PBEsol gives the polar Pca2₁ phase of HfO2 with 6.25 cat.% Sc and compensating vacancies on 1.56% of O sites ((001) epitaxial film, +1% biaxial strain, alloy modeled by one Hf30Sc2O63 SQS) (remark: not checked against measurements) a cell parameter a of 5.273 angstrom, a lattice constant b of 5.068 angstrom and a unit-cell dimension along the c axis of 5.022 angstrom.